| Formula | Case | Functional | Remark | Result |
|---|---|---|---|---|
| (101)-oriented α-cristobalite SiO₂ with a single-silanol surface concentration of 4.9 × 10¹⁴ cm⁻² | C atom (in C5H14InO; bonded to 3 H and C; one of 2 alike) of reacted InMe2(OiPr) (turned into C5H14InO (with H from the slab, on O)), 0.61 nm⁻² coverage | r2SCAN ΔSCF on r2SCAN+rVV10 geometries | its lab check passed, but had no case like this; other products may be lower | C 1s binding energy (referenced to the vacuum level of the adsorbate-free surface, calibrated to one measured line) 290.70 eV |
| bare CoSi2(111), ending in a Si-Co-Si trilayer | C atom (in C4H10AlO; bonded to H, O and 2 C) of reacted AlMe2(OiPr) (split into C4H10AlO (on Co and Si) and CH3 (on Si)), coverage 0.91 per nm² | r2SCAN ΔSCF on r2SCAN+rVV10 geometries | its lab check passed, but had no case like this; other products may be lower | EB(C 1s) (EF = 0, calibrated to one experimental line) 286.46 eV |
| clean Ru(0001) surface | C atom (in C2H4; bonded to 2 H and C, and to 2 Ru of the surface; one of 2 alike) of the adsorbed product of the step Et* → CH2=CH2* + H* (earlier: Et is adsorbed alone), 0.99 nm⁻² coverage | PBEsol ΔSCF on r2SCAN+rVV10 geometries | the product may have lower forms | EB(C 1s) (EF = 0, calibrated to one experimental line) 284.42 eV |
| bare amorphous InGaZnO4 | C atom (in C2H5Zn; bonded to 3 H and C) of reacted ZnEt2 (split into C2H5Zn (on O) and C2H5 (on In)), coverage 0.86 per nm² | r2SCAN ΔSCF on r2SCAN+rVV10 geometries | its lab check passed, but had no case like this; one small patch, and a learned potential made the glass; other products may be lower | C 1s binding energy (referenced to the vacuum level of the adsorbate-free surface, calibrated to one measured line) 289.62 eV |
| silicon (100) surface (2×1) whose dimers each carry one hydrogen atom and one OH group, with all the groups on the same side of the row | C atom (in C2H4O2; bonded to 2 O and C, and to Si of the surface) of reacted acetic acid (inserted into a surface Si-Si bond), 0.85 nm⁻² coverage | HSE06 ΔSCF on r2SCAN+rVV10 geometries | other products may be lower | C 1s binding energy (referenced to the vacuum level of the adsorbate-free surface, calibrated to one measured line) 291.84 eV |
| amorphous Al₂O₃ bearing 7.2 OH groups per square nanometer | C atom (bonded to H and 2 C; C-C 1.41 Å; one of 3 alike) of intact adsorbed MgCp2, 0.90 nm⁻² coverage | r2SCAN ΔSCF on r2SCAN+rVV10 geometries | its lab check passed, but had no case like this; one small patch, and a learned potential made the glass; the surface is metastable, as it has a lower form; partly dissociated, with a bond stretched by over 18%; a bond of the surface opens | C 1s binding energy (referenced to the vacuum level of the adsorbate-free surface, calibrated to one measured line) 287.85 eV |
| clean Mo(110) surface | C atom (bonded to F and 2 C, and to Mo of the surface) of intact adsorbed hexafluorobutadiene, 0.89 nm⁻² coverage | RPBE ΔSCF on r2SCAN+rVV10 geometries | its lab check passed, but had no case like this; at best metastable, as a reacted form is lower | EB(C 1s) (EF = 0, calibrated to one experimental line) 285.94 eV |
| bare NiSi (010) substrate (Pnma axes, b < a, c) | C atom (in CH3; bonded to 3 H, and to Si of the surface; 1.9 Å above the adsorbate-free surface's top heavy atom) of reacted GaMe3 (split into CH3Ga (on Ni and Si) and 2 × CH3 (on Si)), 0.89 nm⁻² coverage | RPBE ΔSCF on r2SCAN+rVV10 geometries | its lab check passed, but had no case like this; the thin slab distorts; the surface is metastable, as it has a lower form; other products may be lower | EB(C 1s) (EF = 0, calibrated to one experimental line) 283.55 eV |
| gaseous acetylacetone (enol) (Hacac) | C atom (bonded to O and 2 C; C-O 1.31 Å, C-C 1.38 to 1.49 Å), isolated molecule | r2SCAN ΔSCF on r2SCAN+rVV10 geometries | - | C 1s photoelectron peak position on a vacuum-referenced binding-energy scale calibrated with one experimental line 292.87 eV; carbon 1s core-electron binding energy shift (ΔCEBE) from C bonded to 4 H in gaseous CH₄ 2.03 eV; initial-state contribution to the C 1s core-level shift relative to C bonded to 4 H in gas-phase CH₄ 3.19 eV; final-state term of ΔBE(C 1s) vs. gas-phase CH₄ (reference C bonded to 4 H) -1.16 eV |
| TiSi₂(001) (Strukturbericht C54, clean surface) | C atom (bonded to O and W; C-O 1.14 Å, C-W 2.08 Å) of intact adsorbed W(CO)6, 0.64 nm⁻² coverage | r2SCAN ΔSCF on r2SCAN+rVV10 geometries | its lab check passed, but had no case like this; the thin slab distorts; the surface is metastable, as it has a lower form; at best metastable, as a reacted form is lower | EB(C 1s) (EF = 0, calibrated to one experimental line) 286.33 eV |
| clean W(110) surface | C atom (bonded to H and 2 C) of intact adsorbed RuCp2, 0.88 nm⁻² coverage | PBEsol ΔSCF on r2SCAN+rVV10 geometries | its lab check passed, but had no case like this; partly dissociated, with a bond stretched by over 18% | EB(C 1s) (EF = 0, calibrated to one experimental line) 284.36 eV |
| bare (110) face of RuAl | C atom (in C2H6Si; bonded to 3 H and Si; one of 2 alike) of reacted SiMe3Cl (split into C2H6Si (on Ru), CH3 (on Ru) and Cl (on Al and Ru)), 1.00 nm⁻² coverage | PBEsol ΔSCF on r2SCAN+rVV10 geometries | its lab check passed, but had no case like this; other products may be lower | EB(C 1s) (EF = 0, calibrated to one experimental line) 283.54 eV |
| clean Cu(111) surface | C atom (in C5CrO5; bonded to O and Cr, and to Cu of the surface; one of 4 alike) of reacted Cr(CO)6 (split into C5CrO5 (on Cu) and CO (on Cu)), 1.14 nm⁻² coverage | PBEsol ΔSCF on r2SCAN+rVV10 geometries | its lab check passed, but had no case like this; other products may be lower | EB(C 1s) (EF = 0, calibrated to one experimental line) 286.06 eV |
| amorphous HfO₂ bearing 6.7 OH groups per square nanometer | C atom (bonded to H, O and C) of intact adsorbed benzaldehyde, 0.84 nm⁻² coverage | PBEsol ΔSCF on r2SCAN+rVV10 geometries | its lab check passed, but had no case like this; one small patch, and a learned potential made the glass; less sure, as electrons probably drifted into a level that the hole pulls down | C 1s binding energy (referenced to the vacuum level of the adsorbate-free surface, calibrated to one measured line) 291.82 eV |
| gaseous (2,4-dimethylpentadienyl)(ethylcyclopentadienyl)ruthenium (Ru(EtCp)(dmpd)) | C atom (bonded to H, 2 C and Ru; C-C 1.43 Å, C-Ru 2.18 Å), molecule in isolation | PBEsol ΔSCF on r2SCAN+rVV10 geometries | its lab check passed, but lacked some of these elements | C 1s photoelectron peak position on a vacuum-referenced binding-energy scale calibrated with one experimental line 290.09 eV; carbon 1s core-electron binding energy shift (ΔCEBE) from C bonded to 4 H in gaseous CH₄ -0.75 eV |
| bare (100) face of TiN | C atom (bonded to H and 2 C) of intact adsorbed hexafluoroacetylacetone (enol), 0.86 nm⁻² coverage | PBEsol ΔSCF on r2SCAN+rVV10 geometries | its lab check passed, but had no case like this; at best metastable, as a reacted form is lower | EB(C 1s) (EF = 0, calibrated to one experimental line) 284.85 eV |
| p(2×2)-O/Ir(111) (0.25 ML, fcc hollow) | C atom (in C2H5Zn; bonded to 3 H and C) of reacted ZnEt2 (split into C2H5Zn (on Ir) and C2H5 (on Ir)), 0.98 nm⁻² coverage | r2SCAN ΔSCF on r2SCAN+rVV10 geometries | its lab check passed, but had no case like this; other products may be lower | EB(C 1s) (EF = 0, calibrated to one experimental line) 283.60 eV |
| clean Rh(111) surface | C atom (bonded to H and C, and to 2 Rh of the surface; one of 2 alike) of intact adsorbed C2H2, 1.01 nm⁻² coverage | RPBE ΔSCF on r2SCAN+rVV10 geometries | - | EB(C 1s) (EF = 0, calibrated to one experimental line) 283.53 eV |
| gaseous N,N'-diisopropylformamidine (HiPr-fmd) | C atom (bonded to H, N and 2 C; C-N 1.46 Å, C-C 1.52 to 1.53 Å), isolated molecule | PBEsol ΔSCF on r2SCAN+rVV10 geometries | - | C 1s photoelectron peak position on a vacuum-referenced binding-energy scale calibrated with one experimental line 291.58 eV; carbon 1s core-electron binding energy shift (ΔCEBE) from C bonded to 4 H in gaseous CH₄ 0.74 eV |